Relaxed structures from a DFT study of Nb on Pt's site at the 1/2⟨110⟩ edge dislocation in Pt (Fm-3m)

They can include metastable forms and reference structures, such as a clean host or a free molecule. Learned potentials proposed many of the starting structures, and made any amorphous part.

The defect in the dipole's cell (NbPt743), relaxed in PBEsol with the first 508 atoms held:
744
Lattice="43.3988 0 0 0.072 27.0599 2.4003 0 0 9.6012" pbc="T T T"
Pt 17.412 1.173 0.75
Pt 43.316 1.232 0.742
Pt 14.518 1.335 0.722
Pt 2.809 1.381 0.715
Pt 5.726 1.518 0.681
Pt 11.602 1.488 0.688
Pt 8.665 1.58 0.66
Pt 23.445 7.534 0.747
Pt 37.28 7.6 0.739
Pt 20.682 7.667 0.737
Pt 40.041 7.738 0.734
Pt 17.937 7.819 0.743
Pt 42.781 7.883 0.747
Pt 20.296 1.009 0.775
Pt 40.439 1.08 0.767
Pt 26.212 7.436 0.76
Pt 28.977 7.391 0.767
Pt 31.743 7.41 0.764
Pt 34.511 7.485 0.752
Pt 2.082 8.025 0.79
Pt 15.229 7.973 0.779
Pt 12.57 8.113 0.848
Pt 4.732 8.146 0.865
Pt 9.952 8.165 0.94
Pt 7.347 8.165 0.953
Pt 4.16 3.632 1.438
Pt 13.181 3.594 1.448
Pt 7.147 3.736 1.368
Pt 10.206 3.72 1.379
Pt 18.976 3.287 1.53
Pt 16.093 3.446 1.497
Pt 41.762 3.354 1.523
Pt 1.244 3.5 1.489
Pt 27.621 9.682 1.561
Pt 30.361 9.668 1.561
Pt 33.1 9.714 1.558
Pt 24.885 9.754 1.558
Pt 35.837 9.81 1.553
Pt 22.155 9.873 1.556
Pt 38.565 9.943 1.554
Pt 19.439 10.027 1.564
Pt 41.279 10.098 1.567
Pt 16.738 10.197 1.588
Pt 0.58 10.257 1.594
Pt 3.273 10.402 1.622
Pt 14.047 10.358 1.616
Pt 5.969 10.489 1.647
Pt 11.354 10.469 1.641
Pt 19.589 16.937 1.589
Pt 41.15 17.002 1.604
Pt 0.471 17.15 1.611
Pt 16.879 17.1 1.604
Pt 14.154 17.236 1.605
Pt 3.203 17.269 1.608
Pt 5.941 17.346 1.603
Pt 11.42 17.329 1.602
Pt 8.681 17.368 1.6
Pt 8.66 10.507 1.666
Pt 8.688 5.866 1.974
Pt 5.533 5.843 2.118
Pt 2.531 5.758 2.249
Pt 11.842 5.82 2.151
Pt 20.533 5.422 2.327
Pt 37.377 5.354 2.34
Pt 40.203 5.492 2.32
Pt 17.694 5.571 2.301
Pt 43.044 5.632 2.295
Pt 14.817 5.712 2.26
Pt 4.418 26.31 2.348
Pt 23.356 5.284 2.35
Pt 29.001 11.949 2.362
Pt 26.279 11.996 2.363
Pt 31.724 11.967 2.362
Pt 34.446 12.041 2.363
Pt 23.561 12.097 2.366
Pt 20.851 12.245 2.371
Pt 37.163 12.164 2.366
Pt 39.872 12.318 2.374
Pt 18.147 12.415 2.383
Pt 42.578 12.48 2.388
Pt 1.885 12.632 2.4
Pt 15.444 12.582 2.395
Pt 4.597 12.744 2.408
Pt 12.735 12.714 2.404
Pt 7.311 12.796 2.412
Pt 10.022 12.786 2.411
Pt 18.365 19.305 2.425
Pt 15.608 19.448 2.42
Pt 42.407 19.356 2.429
Pt 1.774 19.486 2.419
Pt 4.543 19.587 2.405
Pt 7.31 19.64 2.396
Pt 10.076 19.632 2.397
Pt 12.842 19.562 2.407
Pt 18.806 25.957 2.397
Pt 42.058 26.018 2.387
Pt 15.921 26.121 2.374
Pt 1.537 26.17 2.368
Pt 13.036 26.275 2.353
Pt 1.36 1.307 3.129
Pt 15.967 1.255 3.136
Pt 13.063 1.415 3.107
Pt 4.264 1.453 3.1
Pt 10.136 1.548 3.07
Pt 7.193 1.566 3.065
Pt 35.895 7.538 3.145
Pt 22.062 7.597 3.141
Pt 19.306 7.742 3.137
Pt 38.662 7.667 3.135
Pt 41.415 7.81 3.138
Pt 18.854 1.091 3.163
Pt 41.877 1.156 3.155
Pt 27.594 7.406 3.165
Pt 30.36 7.392 3.167
Pt 33.126 7.441 3.159
Pt 24.828 7.48 3.154
Pt 16.577 7.897 3.157
Pt 0.738 7.955 3.165
Pt 13.893 8.047 3.209
Pt 3.413 8.092 3.224
Pt 22.232 14.465 3.167
Pt 38.496 14.54 3.175
Pt 19.528 14.634 3.18
Pt 41.202 14.703 3.189
Pt 16.824 14.803 3.191
Pt 0.512 14.858 3.198
Pt 14.113 14.948 3.196
Pt 3.228 14.984 3.2
Pt 11.395 15.045 3.199
Pt 5.949 15.063 3.201
Pt 8.673 15.086 3.201
Pt 17.132 21.625 3.233
Pt 0.288 21.669 3.225
Pt 3.105 21.793 3.205
Pt 14.31 21.76 3.21
Pt 5.91 21.883 3.187
Pt 8.705 21.911 3.182
Pt 11.502 21.864 3.191
Pt 6.042 8.174 3.312
Pt 11.258 8.158 3.294
Pt 8.649 8.152 3.365
Pt 5.642 3.694 3.805
Pt 8.679 3.743 3.753
Pt 11.704 3.664 3.817
Pt 20.412 3.208 3.944
Pt 40.328 3.28 3.936
Pt 17.537 3.367 3.915
Pt 43.2 3.428 3.908
Pt 14.642 3.522 3.876
Pt 2.696 3.568 3.866
Pt 26.252 9.711 3.96
Pt 28.991 9.667 3.962
Pt 31.731 9.684 3.96
Pt 23.519 9.808 3.956
Pt 34.469 9.757 3.956
Pt 20.795 9.947 3.958
Pt 37.202 9.873 3.952
Pt 39.924 10.019 3.959
Pt 18.087 10.111 3.975
Pt 42.631 10.178 3.98
Pt 1.927 10.334 4.009
Pt 15.392 10.281 4.002
Pt 12.701 10.422 4.028
Pt 4.62 10.455 4.034
Pt 20.938 16.852 3.976
Pt 39.795 16.923 3.995
Pt 18.236 17.021 3.999
Pt 42.508 17.078 4.01
Pt 1.836 17.214 4.011
Pt 15.518 17.173 4.006
Pt 4.572 17.314 4.006
Pt 12.788 17.289 4.004
Pt 7.311 17.365 4.002
Pt 10.051 17.356 4.001
Pt 18.685 23.761 4.029
Pt 42.165 23.816 4.018
Pt 15.818 23.917 4.005
Pt 1.624 23.961 3.997
Pt 4.471 24.086 3.977
Pt 12.964 24.055 3.982
Pt 7.304 24.162 3.959
Pt 10.127 24.151 3.961
Pt 7.317 10.505 4.061
Pt 10.005 10.495 4.056
Pt 7.119 5.864 4.41
Pt 10.266 5.852 4.442
Pt 4.008 5.808 4.603
Pt 13.348 5.773 4.622
Pt 21.946 5.351 4.739
Pt 38.789 5.422 4.731
Pt 19.116 5.496 4.715
Pt 16.263 5.643 4.684
Pt 41.62 5.563 4.709
Pt 1.079 5.698 4.677
Pt 11.596 26.341 4.74
Pt 5.856 26.368 4.736
Pt 8.725 26.417 4.723
Pt 24.919 12.04 4.765
Pt 27.64 11.965 4.763
Pt 30.363 11.95 4.762
Pt 33.086 11.997 4.763
Pt 35.806 12.097 4.764
Pt 22.205 12.166 4.768
Pt 38.518 12.239 4.769
Pt 19.498 12.329 4.777
Pt 41.225 12.399 4.781
Pt 16.796 12.501 4.79
Pt 0.532 12.559 4.795
Pt 3.24 12.694 4.805
Pt 14.09 12.654 4.8
Pt 5.954 12.777 4.811
Pt 8.666 12.799 4.812
Pt 11.379 12.758 4.808
Pt 19.736 19.228 4.82
Pt 41.029 19.284 4.829
Pt 0.39 19.424 4.825
Pt 16.989 19.379 4.824
Pt 3.159 19.541 4.813
Pt 14.225 19.51 4.814
Pt 5.927 19.62 4.8
Pt 8.693 19.644 4.795
Pt 11.458 19.604 4.801
Pt 17.364 26.039 4.785
Pt 0.098 26.094 4.778
Pt 2.978 26.243 4.759
Pt 14.478 26.2 4.764
Pt 43.316 1.232 5.543
Pt 14.518 1.335 5.522
Pt 2.809 1.381 5.516
Pt 5.725 1.518 5.482
Pt 11.602 1.488 5.488
Pt 8.665 1.58 5.461
Pt 23.445 7.534 5.547
Pt 37.28 7.6 5.54
Pt 20.682 7.667 5.538
Pt 40.041 7.738 5.535
Pt 17.937 7.819 5.544
Pt 42.781 7.883 5.548
Pt 20.296 1.009 5.575
Pt 40.439 1.08 5.568
Pt 17.412 1.173 5.55
Pt 26.212 7.436 5.561
Pt 28.977 7.391 5.568
Pt 31.743 7.41 5.564
Pt 34.511 7.485 5.552
Pt 2.082 8.025 5.591
Pt 15.229 7.973 5.579
Pt 12.57 8.113 5.649
Pt 23.585 14.391 5.563
Pt 20.88 14.547 5.573
Pt 39.849 14.621 5.582
Pt 18.177 14.72 5.586
Pt 42.556 14.782 5.594
Pt 1.869 14.926 5.6
Pt 15.47 14.881 5.594
Pt 4.588 15.03 5.601
Pt 12.755 15.003 5.598
Pt 7.311 15.082 5.602
Pt 10.034 15.073 5.6
Pt 18.548 21.551 5.645
Pt 42.275 21.6 5.635
Pt 1.698 21.734 5.615
Pt 15.719 21.695 5.622
Pt 4.509 21.844 5.595
Pt 12.904 21.818 5.6
Pt 7.308 21.906 5.583
Pt 10.102 21.896 5.585
Pt 4.732 8.146 5.665
Pt 9.952 8.165 5.741
Pt 7.347 8.165 5.753
Pt 4.16 3.632 6.238
Pt 13.181 3.594 6.249
Pt 7.147 3.735 6.168
Pt 10.206 3.72 6.18
Pt 18.976 3.287 6.331
Pt 16.093 3.446 6.298
Pt 41.762 3.354 6.324
Pt 1.244 3.5 6.29
Pt 27.621 9.682 6.362
Pt 30.361 9.668 6.362
Pt 33.1 9.714 6.358
Pt 24.885 9.754 6.358
Pt 35.837 9.81 6.354
Pt 22.155 9.873 6.356
Pt 38.565 9.943 6.354
Pt 19.439 10.027 6.365
Pt 41.279 10.098 6.368
Pt 16.738 10.197 6.388
Pt 0.58 10.257 6.395
Pt 3.273 10.402 6.422
Pt 14.048 10.358 6.416
Pt 5.969 10.489 6.448
Pt 11.354 10.469 6.441
Pt 19.589 16.937 6.389
Pt 41.15 17.002 6.404
Pt 0.471 17.15 6.412
Pt 16.879 17.1 6.404
Pt 14.154 17.236 6.406
Pt 3.203 17.269 6.409
Pt 5.941 17.346 6.404
Pt 11.42 17.329 6.403
Pt 8.681 17.368 6.401
Pt 17.25 23.84 6.417
Pt 0.196 23.89 6.408
Pt 3.049 24.027 6.387
Pt 14.389 23.989 6.393
Pt 5.89 24.133 6.367
Pt 11.543 24.111 6.371
Pt 8.715 24.169 6.358
Pt 8.66 10.507 6.466
Pt 8.688 5.866 6.775
Pt 5.533 5.843 6.918
Pt 2.531 5.758 7.05
Pt 11.842 5.82 6.951
Pt 20.533 5.422 7.128
Pt 37.377 5.354 7.141
Pt 40.203 5.492 7.121
Pt 17.694 5.571 7.102
Pt 43.044 5.632 7.095
Pt 14.817 5.712 7.061
Pt 4.418 26.31 7.148
Pt 7.292 26.408 7.126
Pt 10.159 26.393 7.129
Pt 23.356 5.284 7.151
Pt 29.001 11.949 7.162
Pt 26.279 11.996 7.164
Pt 31.724 11.967 7.162
Pt 34.446 12.041 7.163
Pt 23.561 12.097 7.166
Pt 20.851 12.245 7.172
Pt 37.163 12.164 7.166
Pt 39.872 12.318 7.175
Pt 18.147 12.415 7.183
Pt 42.578 12.48 7.188
Pt 1.885 12.632 7.2
Pt 15.444 12.582 7.196
Pt 4.597 12.744 7.208
Pt 12.735 12.714 7.205
Pt 7.311 12.796 7.213
Pt 10.022 12.786 7.211
Pt 18.365 19.305 7.225
Pt 15.608 19.448 7.22
Pt 42.407 19.356 7.229
Pt 1.774 19.486 7.22
Pt 4.543 19.587 7.206
Pt 7.31 19.64 7.197
Pt 10.076 19.632 7.197
Pt 12.842 19.562 7.208
Pt 18.806 25.957 7.197
Pt 42.058 26.018 7.188
Pt 15.921 26.121 7.175
Pt 1.537 26.17 7.169
Pt 13.036 26.275 7.153
Pt 1.36 1.307 7.93
Pt 15.967 1.255 7.937
Pt 13.063 1.415 7.907
Pt 4.264 1.453 7.901
Pt 10.136 1.548 7.87
Pt 7.193 1.566 7.866
Pt 35.895 7.538 7.946
Pt 22.062 7.597 7.942
Pt 19.306 7.742 7.938
Pt 38.662 7.667 7.936
Pt 41.415 7.81 7.938
Pt 18.854 1.091 7.963
Pt 41.877 1.156 7.956
Pt 27.594 7.406 7.965
Pt 30.36 7.392 7.967
Pt 33.126 7.441 7.959
Pt 24.828 7.48 7.954
Pt 16.577 7.897 7.957
Pt 0.738 7.955 7.966
Pt 13.893 8.047 8.01
Pt 3.413 8.092 8.025
Pt 22.232 14.465 7.968
Pt 38.496 14.54 7.975
Pt 19.528 14.634 7.98
Pt 41.202 14.703 7.989
Pt 16.824 14.803 7.991
Pt 0.512 14.858 7.998
Pt 14.113 14.948 7.997
Pt 3.228 14.984 8.001
Pt 11.395 15.045 7.999
Pt 5.949 15.063 8.002
Pt 8.673 15.086 8.002
Pt 17.132 21.625 8.033
Pt 0.288 21.669 8.025
Pt 3.105 21.793 8.005
Pt 14.31 21.76 8.011
Pt 5.91 21.883 7.988
Pt 8.705 21.911 7.982
Pt 11.502 21.864 7.991
Pt 6.042 8.174 8.112
Pt 11.258 8.158 8.095
Pt 8.649 8.152 8.166
Pt 5.642 3.694 8.605
Pt 8.679 3.743 8.554
Pt 11.704 3.664 8.617
Pt 20.412 3.208 8.744
Pt 40.328 3.28 8.737
Pt 17.537 3.367 8.716
Pt 43.2 3.428 8.709
Pt 14.642 3.523 8.676
Pt 2.696 3.568 8.667
Pt 26.252 9.711 8.76
Pt 28.991 9.667 8.763
Pt 31.731 9.684 8.761
Pt 23.519 9.808 8.757
Pt 34.469 9.757 8.756
Pt 20.795 9.947 8.759
Pt 37.202 9.873 8.753
Pt 39.924 10.019 8.759
Pt 18.087 10.111 8.775
Pt 42.631 10.178 8.78
Pt 1.927 10.334 8.809
Pt 15.392 10.281 8.803
Pt 12.701 10.422 8.828
Pt 4.62 10.455 8.834
Pt 20.938 16.852 8.777
Pt 39.795 16.923 8.795
Pt 18.236 17.021 8.799
Pt 42.508 17.078 8.81
Pt 1.836 17.214 8.811
Pt 15.518 17.173 8.807
Pt 4.572 17.314 8.806
Pt 12.788 17.289 8.805
Pt 7.311 17.365 8.802
Pt 10.051 17.356 8.802
Pt 18.685 23.761 8.83
Pt 42.165 23.816 8.819
Pt 15.818 23.917 8.805
Pt 1.624 23.961 8.798
Pt 4.471 24.086 8.777
Pt 12.964 24.055 8.782
Pt 7.304 24.162 8.76
Pt 10.127 24.151 8.762
Pt 7.317 10.505 8.862
Pt 10.005 10.495 8.857
Pt 7.119 5.864 9.211
Pt 10.266 5.852 9.242
Pt 4.008 5.808 9.403
Pt 13.348 5.773 9.423
Pt 21.946 5.351 9.539
Pt 38.789 5.422 9.531
Pt 19.116 5.496 9.516
Pt 16.263 5.643 9.485
Pt 41.62 5.563 9.51
Pt 1.079 5.698 9.477
Pt 11.596 26.341 9.541
Pt 5.856 26.368 9.536
Pt 8.725 26.417 9.523
Pt 24.919 12.04 9.565
Pt 27.64 11.965 9.563
Pt 30.363 11.95 9.562
Pt 33.086 11.997 9.563
Pt 35.806 12.097 9.564
Pt 22.205 12.166 9.569
Pt 38.518 12.239 9.57
Pt 19.498 12.329 9.577
Pt 41.225 12.399 9.581
Pt 16.796 12.501 9.59
Pt 0.532 12.559 9.595
Pt 3.24 12.694 9.605
Pt 14.09 12.654 9.601
Pt 5.954 12.777 9.611
Pt 8.666 12.799 9.613
Pt 11.379 12.758 9.609
Pt 19.736 19.228 9.62
Pt 41.029 19.284 9.63
Pt 0.39 19.424 9.626
Pt 16.989 19.379 9.625
Pt 3.159 19.541 9.613
Pt 14.225 19.51 9.614
Pt 5.927 19.62 9.6
Pt 8.693 19.644 9.596
Pt 11.458 19.604 9.602
Pt 17.364 26.039 9.586
Pt 0.098 26.094 9.578
Pt 2.978 26.243 9.559
Pt 14.478 26.2 9.565
Pt 23.585 14.391 10.363
Pt 20.88 14.547 10.374
Pt 39.849 14.621 10.383
Pt 18.177 14.72 10.386
Pt 42.556 14.782 10.395
Pt 1.869 14.926 10.4
Pt 15.47 14.881 10.395
Pt 4.588 15.03 10.401
Pt 12.755 15.003 10.398
Pt 7.311 15.082 10.402
Pt 10.034 15.073 10.401
Pt 18.548 21.551 10.445
Pt 42.275 21.6 10.436
Pt 1.698 21.734 10.415
Pt 15.719 21.695 10.422
Pt 4.509 21.844 10.396
Pt 12.904 21.818 10.4
Pt 7.308 21.906 10.383
Pt 10.102 21.896 10.385
Pt 17.25 23.84 11.217
Pt 0.196 23.89 11.208
Pt 3.049 24.027 11.188
Pt 14.389 23.989 11.194
Pt 5.89 24.133 11.167
Pt 11.543 24.111 11.171
Pt 8.715 24.169 11.158
Pt 7.292 26.408 11.927
Pt 10.159 26.393 11.93
Pt 28.941 0.629 0.841
Pt 26.069 0.708 0.824
Pt 31.8 0.661 0.833
Pt 23.182 0.847 0.8
Pt 34.677 0.778 0.812
Pt 37.561 0.924 0.79
Pt 38.896 3.204 1.548
Pt 27.668 16.537 1.509
Pt 30.362 16.499 1.5
Pt 24.974 16.626 1.536
Pt 33.06 16.567 1.526
Pt 27.536 2.896 1.6
Pt 30.363 2.877 1.603
Pt 33.195 2.943 1.59
Pt 24.698 2.99 1.581
Pt 21.843 3.13 1.556
Pt 36.04 3.06 1.57
Pt 35.753 16.691 1.553
Pt 22.284 16.769 1.562
Pt 38.445 16.845 1.582
Pt 29.04 18.842 2.197
Pt 31.639 18.833 2.24
Pt 26.429 18.893 2.276
Pt 34.266 18.938 2.33
Pt 28.962 5.129 2.377
Pt 26.163 5.18 2.369
Pt 31.76 5.15 2.373
Pt 34.563 5.234 2.359
Pt 23.787 19.003 2.357
Pt 36.936 19.072 2.395
Pt 21.099 19.153 2.408
Pt 39.655 19.214 2.425
Pt 36.29 25.716 2.446
Pt 21.694 25.792 2.426
Pt 39.181 25.864 2.413
Pt 27.536 25.506 2.487
Pt 30.456 25.458 2.52
Pt 24.602 25.639 2.464
Pt 33.375 25.571 2.471
Pt 27.496 0.675 3.242
Pt 33.249 0.731 3.229
Pt 24.628 0.768 3.208
Pt 36.116 0.844 3.196
Pt 21.74 0.924 3.187
Pt 38.999 0.999 3.178
Pt 27.649 14.247 3.152
Pt 30.364 14.227 3.152
Pt 24.938 14.332 3.158
Pt 33.081 14.279 3.155
Pt 35.792 14.392 3.163
Pt 40.859 21.53 3.245
Pt 30.371 0.651 3.253
Pt 22.857 21.339 3.303
Pt 35.093 21.28 3.341
Pt 38.006 21.397 3.276
Pt 19.972 21.476 3.258
Pt 25.846 21.239 3.426
Pt 32.089 21.156 3.449
Pt 28.917 21.143 3.531
Pt 29.015 16.511 3.901
Pt 31.709 16.525 3.915
Pt 26.321 16.571 3.922
Pt 34.406 16.621 3.939
Pt 23.628 16.691 3.949
Pt 26.105 2.948 3.997
Pt 28.944 2.883 4.004
Pt 31.783 2.908 3.998
Pt 34.629 3.009 3.985
Pt 23.268 3.055 3.968
Pt 37.47 3.13 3.958
Pt 37.097 16.766 3.967
Pt 39.3 23.668 4.044
Pt 33.393 23.387 4.148
Pt 24.498 23.46 4.119
Pt 36.394 23.526 4.085
Pt 21.567 23.601 4.063
Nb 30.491 23.228 4.166
Pt 27.537 23.338 4.187
Pt 30.339 18.838 4.611
Pt 27.734 18.85 4.635
Pt 25.113 18.935 4.717
Pt 32.95 18.867 4.692
Pt 27.563 5.148 4.777
Pt 30.361 5.134 4.777
Pt 24.758 5.228 4.762
Pt 33.161 5.187 4.77
Pt 35.972 5.291 4.752
Pt 35.595 18.999 4.765
Pt 22.45 19.076 4.786
Pt 38.291 19.142 4.813
Pt 34.805 25.631 4.849
Pt 23.147 25.71 4.84
Pt 37.735 25.785 4.824
Pt 20.248 25.874 4.811
Pt 40.622 25.941 4.8
Pt 29.048 25.468 4.901
Pt 31.872 25.505 4.89
Pt 26.098 25.559 4.87
Pt 28.93 0.638 5.646
Pt 26.062 0.706 5.621
Pt 31.813 0.672 5.639
Pt 23.186 0.842 5.596
Pt 34.683 0.777 5.608
Pt 37.557 0.92 5.586
Pt 29.007 14.231 5.553
Pt 31.722 14.248 5.554
Pt 26.293 14.281 5.555
Pt 34.438 14.327 5.558
Pt 37.145 14.463 5.569
Pt 24.314 21.274 5.734
Pt 36.572 21.327 5.692
Pt 21.401 21.404 5.675
Pt 39.44 21.461 5.658
Pt 33.618 21.209 5.784
Pt 27.392 21.182 5.905
Pt 30.49 21.153 5.929
Pt 38.896 3.203 6.349
Pt 27.669 16.533 6.313
Pt 30.361 16.518 6.306
Pt 24.974 16.622 6.336
Pt 33.06 16.561 6.329
Pt 27.531 2.896 6.401
Pt 30.363 2.889 6.393
Pt 33.2 2.944 6.391
Pt 24.692 2.99 6.384
Pt 21.844 3.128 6.357
Pt 36.045 3.061 6.373
Pt 35.753 16.688 6.353
Pt 22.284 16.769 6.362
Pt 38.445 16.845 6.382
Pt 20.126 23.68 6.446
Pt 40.731 23.742 6.432
Pt 31.948 23.33 6.541
Pt 25.974 23.384 6.524
Pt 34.933 23.45 6.488
Pt 23.024 23.524 6.481
Pt 37.85 23.592 6.455
Pt 29.018 23.307 6.575
Pt 31.648 18.846 7.05
Pt 29.039 18.87 7.007
Pt 26.426 18.881 7.075
Pt 34.271 18.927 7.133
Pt 28.962 5.129 7.18
Pt 26.163 5.178 7.171
Pt 31.76 5.15 7.176
Pt 34.564 5.232 7.162
Pt 23.787 19 7.158
Pt 36.939 19.069 7.195
Pt 21.099 19.152 7.208
Pt 39.656 19.214 7.226
Pt 24.61 25.628 7.247
Pt 36.28 25.705 7.23
Pt 21.697 25.791 7.224
Pt 39.176 25.862 7.21
Pt 27.544 25.499 7.287
Pt 30.463 25.494 7.335
Pt 33.367 25.562 7.267
Pt 30.37 0.641 8.025
Pt 27.502 0.655 8.033
Pt 33.243 0.715 8.022
Pt 24.625 0.772 8.012
Pt 36.12 0.849 8.001
Pt 21.74 0.925 7.987
Pt 38.998 1.001 7.979
Pt 27.65 14.249 7.954
Pt 30.364 14.231 7.952
Pt 24.938 14.33 7.959
Pt 33.081 14.28 7.957
Pt 35.792 14.391 7.964
Pt 40.856 21.531 8.049
Pt 22.85 21.335 8.102
Pt 35.12 21.267 8.12
Pt 38.008 21.393 8.075
Pt 19.974 21.478 8.062
Pt 25.8 21.223 8.189
Pt 32.109 21.194 8.247
Pt 28.922 21.184 8.36
Pt 29.014 16.519 8.701
Pt 31.711 16.53 8.716
Pt 26.32 16.573 8.725
Pt 34.407 16.622 8.741
Pt 23.628 16.69 8.75
Pt 26.119 2.934 8.793
Pt 28.951 2.872 8.802
Pt 31.776 2.898 8.796
Pt 34.616 2.997 8.782
Pt 23.272 3.056 8.771
Pt 37.467 3.13 8.761
Pt 37.098 16.765 8.768
Pt 39.288 23.668 8.845
Pt 33.513 23.393 8.935
Pt 24.482 23.454 8.912
Pt 36.404 23.522 8.88
Pt 21.575 23.602 8.865
Pt 27.414 23.333 8.97
Pt 30.498 23.296 8.994
Pt 30.337 18.843 9.404
Pt 27.733 18.87 9.43
Pt 25.111 18.935 9.523
Pt 32.951 18.885 9.488
Pt 27.565 5.143 9.577
Pt 30.36 5.128 9.579
Pt 24.761 5.226 9.562
Pt 33.159 5.183 9.569
Pt 35.969 5.289 9.552
Pt 35.597 19 9.57
Pt 22.449 19.076 9.589
Pt 38.291 19.143 9.616
Pt 23.147 25.712 9.641
Pt 37.734 25.787 9.625
Pt 20.251 25.873 9.61
Pt 40.617 25.94 9.598
Pt 28.987 25.455 9.714
Pt 31.932 25.501 9.706
Pt 26.053 25.564 9.674
Pt 34.847 25.639 9.656
Pt 29.005 14.227 10.351
Pt 31.724 14.244 10.353
Pt 26.293 14.284 10.356
Pt 34.438 14.33 10.36
Pt 37.145 14.463 10.369
Pt 24.331 21.281 10.55
Pt 36.559 21.335 10.505
Pt 21.411 21.406 10.48
Pt 39.432 21.463 10.461
Pt 33.63 21.231 10.574
Pt 30.522 21.138 10.708
Pt 27.353 21.201 10.68
Pt 20.127 23.68 11.245
Pt 40.73 23.741 11.23
Pt 23.03 23.529 11.294
Pt 34.935 23.462 11.334
Pt 37.847 23.598 11.268
Pt 29 23.281 11.419
Pt 31.96 23.318 11.395
Pt 25.97 23.398 11.37
